Simulation summary

monoclinic tungsten mononitride (Cm, monoclinic) by DFT-PBEsol -> bulk resistivity at room temperature 24.0 micro-ohm cm
tetragonal Nb8AlGaGe2 (P422, tetragonal) by DFT-r2SCAN -> calculated density 7.980 g/cm³, mean nearest-neighbour (NN) spacing 2.664 angstrom, lattice constant a 6.266 angstrom, lattice parameter c 5.223 angstrom, mean Nb–neighbor distance (15 nearest neighbors) 3.080 angstrom